How well do first-principles methods describe γ-MnS?

Electronic dielectric constant: calculated: hybrid DFT (HSE06) 5.02; HSE06, on the structure from r²SCAN+rVV10 5.08; r²SCAN shifted to the HSE06 gap 5.11; r²SCAN and HSE06 5.02 | experiment: 6 (γ)
Density: calculated: r²SCAN+rVV10 3.43 g/cm³; DFT (r2SCAN) 3.38 g/cm³ | experiment: 3.248 g/cm³ (wurtzite)
Static dielectric constant: calculated: r²SCAN and HSE06 7.61; r²SCAN+rVV10, with HSE06's ε∞ 7.5 | experiment: 8.2 (γ)